Task: estimate the r²SCAN result for orthorhombic GdNi2SiH in Cmcm.
Answer: volume per atom 12.7 Å³ per atom

Task: estimate the r²SCAN result for Sr2Au6In in P-3m1.
Answer: volume per atom 22.8 Å³ per atom